Computed values

the gas-phase reaction Hf(CH3)2Cp2 + Si(OH)3(Si(OH)3) → Hf(Si(OH)3)(CH3)2Cp + Si(OH)3(cyclo[CHCHCHCHCH]) (second reactant: a molecular model of an oxygen vacancy, which is an Si-Si bond; surface modeled: silica) was studied in transition-state theory with Eckart tunneling on r2SCAN-D4//ωB97X-D3(BJ) (remark: not checked against measurements; another of the model's groups binds in the highest saddle, which may lie too low; part of the path wasn't followed, so the barrier may be higher; a far lower saddle may exist), where its base-10 logarithm of the limiting high-pressure rate constant k_∞ in cm³ molecule⁻¹ s⁻¹ at 100 °C equals -34.5, its base-10 logarithm of the limiting high-pressure rate constant k_∞ in cm³ molecule⁻¹ s⁻¹ at 200 °C equals -30.9, its base-10 logarithm of the limiting high-pressure rate constant k_∞ in cm³ molecule⁻¹ s⁻¹ at 300 °C equals -28.6 and its base-10 logarithm of the limiting high-pressure rate constant k_∞ in cm³ molecule⁻¹ s⁻¹ at 400 °C equals -27.0.

Within r2SCAN + T-matrix and Boltzmann transport, an interstitial carbon atom in ZnO (net charge +1, 1 unpaired e⁻, 1E20 defects/cc, free-carrier scattering omitted) (remark: this method missed its lab check on dopants that give free carriers; the defect's scattering is probably a little low; leaves out scattering by the defect's spin or reorientation; rough, as an atom is too loosely held to be harmonic) is found to have a mean inverse phonon lifetime at 1.5 THz from defect-induced force-constant changes alone of 5.4 ns⁻¹, a mean inverse phonon lifetime at 2 THz from defect-induced force-constant changes alone of 52 ns⁻¹, a mean inverse phonon lifetime at 3 THz from defect-induced force-constant changes alone of 69 ns⁻¹ and a mean inverse phonon lifetime at 4 THz from defect-induced force-constant changes alone of 64 ns⁻¹.

Within HSE06, an O vacancy with added F near the interface of SiO2 on the polar faces of GaN (1.2 Å deep in a-SiO2 on Ga-face GaN (0001), interface 1) (remark: one site in one model) is found to have a total spin magnetisation in charge state -1 of 0.00 μB, a shortest bond length of the F atom, to Si, charge state -1 of 1.706 angstrom and an atomic charge of F in the intrinsic atomic orbital basis, charge state -1 of -0.46 e.

Within rev-vdW-DF2, the decomposition of adsorbed SiH2N(C(CH3)(NCH3))(CH3) to adsorbed N,N'-dimethylacetamidinate and adsorbed SiH2 over Co(0001) (Me-amd: N,N'-dimethylacetamidinate) (remark: not checked against measurements) is found to have a reaction energy at infinite separation of the adsorbed species of 0.01 eV.

Within HSE06 + one-dimensional multiphonon theory, an aluminum-on-arsenic antisite defect in AlAs (overall spin moment 2 μB when the defect charge is +2, 3 μB when it is +1) (remark: one charge is never the lowest (negative U); such values missed their lab check badly, and real capture can be far faster) is found to have a hole trapping cross-section at room temperature, direct multiphonon mechanism, trap charge +1 before capture of 2.7e-17 cm², a hole trapping cross-section at 150 K, direct multiphonon mechanism, trap charge +1 before capture of 5.4e-19 cm², a hole trapping cross-section at 450 K, direct multiphonon mechanism, trap charge +1 before capture of 1.1e-16 cm², a direct multiphonon hole capture coefficient at room temperature for the defect in charge state +1 of 3.3e-10 cm³/s and an apparent activation energy E_σ for hole capture at charge +1, from the cross-section near 300 K of 0.11 eV.

a 6-atom aluminum cluster supported on monolayer SnS2 in the 1T phase (energetically preferred 3D or upright adsorption geometry) was studied in r2SCAN+rVV10, where its shortest intracluster Al–Al distance equals 2.49 angstrom, its minimum distance to surface S atoms equals 2.29 angstrom, its Hirshfeld net spin population N↑ − N↓ of the cluster equals 0.0 μB and its adhesion energy relative to the free cluster frozen in its supported geometry (positive = bound) equals 6.88 eV.

Within r2SCAN, an O atom (bonded to 3 In and 1 Ga; 2.85 Å from the defect) at an O vacancy (charge 0; the missing O was bonded to 4 In; nearest metals In at 1.8 Å, In at 2.1 Å, In at 2.4 Å, In at 2.6 Å and In at 3.8 Å) in a-InGaZnO (In:Ga:Zn = 3:1:1) (remark: not checked against measurements; a learned potential made the glass; with the core hole its sign may differ) is found to have an initial-state contribution to the O 1s binding energy shift from the average over O atoms in the defect-free film of 0.74 eV and an initial-state contribution to the O 1s binding energy shift, referenced to the same atom with no defect present of 0.29 eV.

Within HSE06 ΔSCF on r2SCAN geometries, a complex of a fluorine atom occupying an oxygen lattice site and an oxygen vacancy in zircon (ZrSiO4) (charge +3, atom: F with 2 Zr at 2.11 to 2.22 Å and 2 O at 2.43 to 2.54 Å, part of the defect) (remark: such values missed their lab check, which had only other elements) is found to have a F 1s XPS chemical shift vs. F on the O site (q = +1) of -2.71 eV.

the reaction Ru(cod)(CO)3* → Ru(cyclo[CCH2CH2CHCHCH2CH2CH])(CO)3* + H* on Ru(0001) precovered with 1.3 cod per nm² (1.59 nm² cell, cod: 1,5-cyclooctadiene) was studied in harmonic transition-state theory on rev-vdW-DF2 (remark: this method missed its lab check on clean surfaces' barriers; an adsorbed state may be short-lived; only an estimate, as no saddle converged; may be too fast, as any rise to the separated fragments isn't counted), where its log10(k_1/s⁻¹), forward step, T = 200 °C equals 7.8, its log10(k_1/s⁻¹), forward step, T = 300 °C equals 8.7 and its log10(k_1/s⁻¹), forward step, T = 400 °C equals 9.3.

NiSi2 (Fm-3m) (fluorite structure, uniaxial tension along [111], all other stress components relaxed) was studied in RPBE (remark: past the first instability in r2SCAN), where its σ_true (tension, ε = 27.5%) equals 21.8 GPa, its σ_true (tension, ε = 28.6%) equals 21.9 GPa, its σ_true (tension, ε = 30%) equals 21.8 GPa and its σ_true (tension, ε = 32.5%) equals 20.9 GPa.

An O atom (bonded to 4 Ga; 3.46 Å from the defect) at interstitial H (charge -1; as H on metal; nearest metals Ga at 1.6 Å, Ga at 1.8 Å, Ga at 2.8 Å, Ga at 2.9 Å and Ga at 3.0 Å) in amorphous Ga2O3 (a-Ga2O3) was studied in LAK on r2SCAN geometries (remark: such values missed their lab check; a learned potential made the glass; usually not the lowest form at this charge), where its ¹⁷O quadrupolar coupling constant C_Q equals 3.12 MHz.

Within harmonic transition-state theory on optB88-vdW//rev-vdW-DF2, SiHCl3* dissociation into SiCl3* and H* on Si-terminated Mo3Si(110) with 7.4 preadsorbed Br atoms per nm² (lateral cell area: 1.35 nm²) (remark: the same calculation in rev-vdW-DF2 missed its lab check on clean surfaces' barriers; the layer rearranges into a higher form than its reference, and a lower one may exist; DFT didn't follow the whole path; may be too fast, as any rise to the separated fragments isn't counted) is found to have a log10(k_1/s⁻¹), forward step, T = 200 °C of -3.5, a log10(k_1/s⁻¹), forward step, T = 300 °C of -0.9, a log10(k_1/s⁻¹), forward step, T = 400 °C of 1.0 and a decadic logarithm of the reactive sticking coefficient at 300 °C in the absence of blocking by the layer of -13.4.

Within HSE06 + transition-state theory with r2SCAN prefactors, interstitial H in amorphous In-Hf oxide (In:Hf = 5:1) (155-atom sample no. 4) (remark: a learned potential made the glass; the activation energy is too high, to judge by measurements on In-Ga-Zn oxides) is found to have a log10 defect diffusivity (cm²/s), 100 °C, E_F at conduction band minimum, trapping at q = -1 of -18.4, a log10 defect diffusivity (cm²/s), 200 °C, E_F at conduction band minimum, trapping at q = -1 of -14.8, a log10 defect diffusivity (cm²/s), 300 °C, E_F at conduction band minimum, trapping at q = -1 of -12.4 and a log10 defect diffusivity (cm²/s), 400 °C, E_F at conduction band minimum, trapping at q = -1 of -10.7.

The band of the Ge-S stretch of S bonded to Ge and Hf (mixed with the Hf-S stretch of S bonded to Ge and Hf; one mode per cell) at the reacting site after the step S-H* + Hf(NMe2)4 → S-Hf(NMe2)3* + HNMe2 on Ge(100)-(2×1):H,SH (one of each per dimer, SH at the same end of every dimer in a row) (A_cell = 1.3 nm²) was studied in r2SCAN+rVV10 (remark: the product may have lower forms), where its average length of the bonds undergoing the stretching vibration equals 2.219 angstrom, its interatomic force constant along the bond axis, from the Cartesian Hessian equals 10.5 eV/Å² and its share of the assigned vibration in the band equals 75 %.

Within r2SCAN+rVV10, a single aluminum adatom at an A-type step, with its square microfacet, on Zn(0001) (remark: the adatom is metastable, as it's lower once it enters or rearranges the surface) is found to have a step attachment energy at the ascending step edge, relative to the terrace (negative if bound to the step) of -0.919 eV.

Within r2SCAN, Sc on Hf's site next to Si on Hf's site in HfO2 (Pca21) (charge -2, C1 symmetry, local vibrational mode: the only one, mainly a stretch of O-Si) (remark: its lab check passed, but had no case like this; may lie within the host's longitudinal optical band) is found to have a harmonic wavenumber of 831 1/cm, a harmonic LVM frequency ω with ³⁰Si instead of ²⁸Si as the defect Si atom of 826 1/cm and an ω_harm (¹⁶O→¹⁸O, one O at 1.68 Å from defect Si) of 803 1/cm.

InN (space group P63mc) with 1.39% Si occupancy of the In sites (4.5×10²⁰ Si atoms per cm³) (neutral dopants arranged periodically, fixed undoped r2SCAN cell, without spin-orbit interaction) was studied in LAK on r2SCAN geometries (remark: the same calculation in HSE06 missed its lab check), where its Drude effective mass in the c direction of the dopant-free host with the same number of electrons in rigid bands equals 0.307 m₀ and its optical effective mass perpendicular to the c axis (undoped host, rigid bands, same electron concentration) equals 0.334 m₀.

Within transition-state theory with Eckart tunneling on ωB97M-V//ωB97X-D3(BJ), the gas-phase protolysis HfI4 + H2O2 → Hf(OOH)I3 + HI (remark: this method missed its lab check on rates) is found to have a log10 of the reaction efficiency k/k_coll at 100 °C in the high-pressure limit of -5.0, a log10 of the reaction efficiency k/k_coll at 200 °C in the high-pressure limit of -4.9, a log10 of the reaction efficiency k/k_coll at 300 °C in the high-pressure limit of -4.9 and a log10 of the reaction efficiency k/k_coll at 400 °C in the high-pressure limit of -4.8.

Within LC-ωPBE-D3(BJ)/SMD//B3LYP-D4, the oxidation by aqueous H2O2 of the Si–Si bond in silicon modeled as a SiH2(SiH3)–SiH3 cluster (no further explicit waters, etchant at 1 mol/L, one-step oxidation) (remark: this method missed its lab check; the change with temperature is unreliable) is found to have a log10(k_Eyring/s⁻¹) per bond at 80 °C with 1 mol/L etchant of -13.7.

A complex of a substitutional gallium atom and an interstitial iron atom in Si (lowest-energy structure taken separately for each charge) was studied in DD-r2SCAN, where its relaxation volume ΔV_rel of the 0 charge state equals 6.6 Å³, its rate of change of formation energy with (001) in-plane biaxial tensile strain at charge 0 equals -52 meV/%, its strain sensitivity of the defect formation energy under [110] uniaxial tensile stress, signed minimum over orientations (q = 0) equals -30 meV/% and its maximum ∂E_form/∂ε over orientations, uniaxial tension along [110] with lateral relaxation, charge state 0 equals -19 meV/%.

Within r2SCAN, interstitial O in Mo2C (Pbcn) (most stable site, O next to 4 Mo, host C displaced off the lattice sites, O taken from O2 gas) (remark: not checked against measurements; the lowest interstitial has a host atom off its site, which may take a high barrier to reach; in the undisturbed crystal it would dissolve less, bind to vacancies more strongly and perhaps move faster) is found to have a solution energy E_sol excluding zero-point energy of -0.47 eV and a dissolution energy including zero-point vibrational energy of -0.41 eV.

a single Ir-for-Pd substitution in the uppermost atomic plane of Pd(100) was studied in rev-vdW-DF2 (remark: this method missed its lab check on pure metals), where its formation energy of substitutional Ir on the Pd site (referenced to the elemental solids) equals 0.90 eV and its energy of the impurity at this site relative to the same kind of site 3.9 Å deep (negative means more stable here) equals 0.58 eV.

Within PBEsol, Ti(0001)-supported Re4 cluster (most stable configuration found, no reaction with the surface) (remark: the same calculation in r2SCAN+rVV10 missed its lab check; the program warned about an electronic state; the slab's magnetism may be an artefact) is found to have an energy per atom relative to the bulk metal of 1.00 eV, a cohesive energy per atom of the adsorbed cluster, including its bonding to the surface, vs. free atoms (positive = bound) of 7.78 eV and a fragmentation energy, N → 2 + 2 atoms, both fragments adsorbed of 0.79 eV.

O_i in the interface region of Al2O3 on As-terminated In0.5Ga0.5As(001) (0.4 Å into the In0.5Ga0.5As from interface 1, the upper As-terminated (001) face of In0.5Ga0.5As against Al2O3, bonded to 3 Al at charge 0, bonded to 3 Al at charge -2) was studied in r2SCAN (remark: one site in one model; shallow levels aren't counted; the defect moves or rebonds away from this site; its depth differs with its charge), where its stable charge state across the In0.5Ga0.5As band gap equals -1 e.